Calculated properties

Within r2SCAN, monoclinic Na<sub>2</sub>RaSiO<sub>4</sub> (space group P2<sub>1</sub>/m) is found to have a density of 4.99 g/cm³, an energy above competing phases of 47 meV/atom and a cohesive energy of 5.07 eV/atom.
cubic Rb<sub>2</sub>CuSbCl<sub>6</sub> (space group Fm-3m) was studied in HSE06, where its calculated band gap equals 1.6 eV.
Within r2SCAN, tetragonal FeCo<sub>3</sub> (space group P4/mmm) is found to have an energy above competing phases of 14 meV/atom and a states at Fermi level of 0.72 per eV per atom.
Within r2SCAN+rVV10, tetragonal BeGa<sub>2</sub>S<sub>4</sub> (space group I-4) is found to have a magnetic moment of 0.0 μB per atom.
Within r2SCAN, cubic Na<sub>3</sub>ScO<sub>3</sub> (space group Pm-3m) is found to have a magnetic moment of 0.0 μB per atom.
Within r2SCAN+U, triclinic Li<sub>3</sub>Mn<sub>2</sub>Sb<sub>3</sub>O<sub>12</sub> (space group P1) is found to have a formation energy of -1.9 eV per atom.
Within HSE06+D3, monoclinic Hg<sub>4</sub>S<sub>3</sub> (space group C2) is found to have a calculated least direct gap of 2.01 eV, a calculated band gap with spin-orbit coupling of 1.81 eV, a density of 9.05 g/cm³ and an energy above competing phases of 21 meV/atom.
TbAu2Cd (space group Fm-3m, #225) was studied in r2SCAN (remark: 4f moments left out), where its magnetic moment equals 0.0 μB per atom.
Within r2SCAN, Ba4Pb3BiO12 (space group P2/m) is found to have a formation energy of -1.9 eV per atom.
rhombohedral Cs<sub>2</sub>AgCrCl<sub>6</sub> (space group R-3m) was studied in r2SCAN, where its bulk modulus equals 24 GPa.
When LaOs2 (P63/mmc) is measured, the band gap is 0 eV (C14, a metal, no gap). Within r2SCAN, LaOs2 (space group P63/mmc) is found to have a calculated band gap of 0.0 eV.
Within r2SCAN, triclinic Na<sub>2</sub>NiP<sub>2</sub>O<sub>7</sub> (space group P-1) is found to have a largest atomic moment of 1.71 μB, a magnetisation of 0.00 T and a lead of parallel spins over the best other order of -1 meV per magnetic atom.